Computed values

* low-cristobalite SiO₂(101) with surface chlorine at an areal density of 4.9 nm⁻², surface Cl atom (bonded to O of the adsorbate; 0.3 Å above the adsorbate-free surface's top heavy atom) beside reacted atomic O (turned into ClO (with Cl from the slab, on Si)), coverage = 0.61/nm2: r2SCAN+rVV10 (remark: other products may be lower) Cl–O bond length to the adsorbate 1.69 Å
* amorphous 1:1:2 indium-gallium-zinc oxide, Zn atom (with a share of the trapped electrons; neighbours O at 1.93, 2.01 and 2.04 Å; nearest metal Zn at 2.47 Å; 2.51 Å from the defect) at interstitial H (charge -1; as a hydroxyl; nearest metals Ga at 2.3 Å, Zn at 2.4 Å, Zn at 2.5 Å, Ga at 2.6 Å and In at 2.8 Å): LAK on r2SCAN geometries (remark: such values missed their lab check; a learned potential made the glass; metals trap two of the electrons, and in HSE06 such forms are almost never as stable as charge +1; includes a lasting rearrangement of the glass; the sign means little, as η is near 1) ⁶⁷Zn NQCC (C_Q) -20.9 MHz, asymmetry parameter η of the electric field gradient tensor 0.92
* BF₃(a) → BF₂(a) + F(a) on the Ir(111) facet: harmonic transition-state theory on RPBE//rev-vdW-DF2 (remark: the reactant is unbound in this method, so this means little) log10(k_f/s⁻¹) at 200 °C -0.5, log10(k_f/s⁻¹) at 300 °C 1.5, log10(k_f/s⁻¹) at 400 °C 3.0
* gas-phase dissociative ionization e⁻ + MoO2Cl2(NHMe2) → MoOCl2(NHMe2) + O⁺ + 2 e⁻: B2GP-PLYP-D3(BJ)//ωB97X-D3(BJ) (remark: not checked against measurements; a ground state's spin is unsure) thermochemical threshold at 0 K 19.64 eV